Calculated properties

At the r2SCAN ΔSCF on r2SCAN+rVV10 geometries level, a C atom (in a molecule with no bond to the surface; bonded to 2 O and C) of intact adsorbed tBuCOOH on β-Si3N4(0001) with 6.0 NH2 and 6.0 NH per nm² (coverage 0.67 per nm²) (remark: its lab check passed, but had no case like this; less sure, as electrons probably drifted into a level that the hole pulls down) shows a core-level C 1s binding energy (from the vacuum level of the adsorbate-free surface, calibrated to one measured line) of 292.47 eV.
At the HSE06 ΔSCF on r2SCAN+rVV10 geometries level, a C atom (in C6H18N3Zr; bonded to 3 H and C; one of 2 alike) of the adsorbed product of the step O-Zr(NEtMe)3* + NH3 → O-Zr(NH2)(NEtMe)2* + HNEtMe (earlier: Zr(NEtMe)4 binds at O-H and loses NEtMe as HNEtMe) on α-cristobalite SiO2(101) surface with 4.9 single silanol groups per nm² (coverage 0.61 per nm²) (remark: its lab check passed, but had no case like this; the product may have lower forms) shows a core-level C 1s binding energy (from the vacuum level of the adsorbate-free surface, calibrated to one measured line) of 289.81 eV.
At the r2SCAN ΔSCF on r2SCAN+rVV10 geometries level, a C atom (bonded to 3 H and C; one of 8 alike) of intact adsorbed Ti(OiPr)4 on surface-hydroxylated m-HfO2(-111) (2.3 OH_t and 2.3 OH_br per nm²) (coverage 0.57 per nm²) (remark: its lab check passed, but had no case like this) shows a core-level C 1s binding energy (from the vacuum level of the adsorbate-free surface, calibrated to one measured line) of 289.71 eV.